DFT results

DFT (PBEsol) predicts that Zn5MgSe4Te2 (space group P31m) has a hole conductivity effective mass (directional harmonic mean) of 0.265 m_e, a Voigt–Reuss–Hill shear modulus of 23.30 GPa, a Young's modulus (Voigt–Reuss–Hill average) of 61.39 GPa, a c11 of 89.44 GPa and a c12 of 43.17 GPa.
MN15-L predicts that AlGa4Sb5 (space group Imm2) has a hole conductivity effective mass (directional harmonic mean) of 0.131 m_e.
DFT (PBEsol) gives Zn4STe3 (space group P3m1) a hole conductivity effective mass (directional harmonic mean) of 0.220 m_e, a Voigt–Reuss–Hill shear modulus of 24.46 GPa, a Young's modulus (Voigt–Reuss–Hill average) of 63.79 GPa, a c11 of 87.58 GPa and a c12 of 39.75 GPa.
DFT (PBEsol) predicts that SnPtS (space group Pca2_1) (remark: doubtful) has a hole conductivity effective mass (directional harmonic mean) of 0.451 m_e.
r2SCAN meta-GGA predicts that V2GaAlO8 (space group C2/m) has a hole conductivity effective mass (directional harmonic mean) of 1.850 m_e, a Γ-point frequency of the computational cell's topmost phonon branch of 978.2 cm^-1 and an E_mix (ref. GaVO4 and AlVO4, both Cmcm) of -0.562 meV/atom.
r2SCAN meta-GGA gives GeBi2S4 (space group R-3m) (remark: doubtful) a hole conductivity effective mass (directional harmonic mean) of 0.431 m_e.
MGGAC gives Zn3Hg2Se2Te3 (space group R3m) a hole conductivity effective mass (directional harmonic mean) of 0.284 m_e.
r2SCAN meta-GGA predicts that AlSc2Ga2N5 (space group R3m) has a hole conductivity effective mass (directional harmonic mean) of 0.691 m_e.
DFT (PBEsol) gives ScGa2AlN4 (space group Pmm2) a hole conductivity effective mass (directional harmonic mean) of 1.411 m_e, a Voigt–Reuss–Hill shear modulus of 74.64 GPa, a Young's modulus (Voigt–Reuss–Hill average) of 196.2 GPa, a Poisson's ratio (Voigt–Reuss–Hill average) of 0.314 and a longitudinal sound velocity vl (polycrystalline) of 7.653 km s⁻¹.
HLE17 predicts that Al2SbAs (space group P-4m2) (superlattice, 1/1 stacking) has a hole conductivity effective mass (directional harmonic mean) of 0.239 m_e.
MVS predicts that BaSr3Sn4O12 (space group P4/mmm) has a hole conductivity effective mass (directional harmonic mean) of 1.220 m_e.
TASK gives Li2TaNbO6 (space group Amm2) a hole conductivity effective mass (directional harmonic mean) of 3.414 m_e.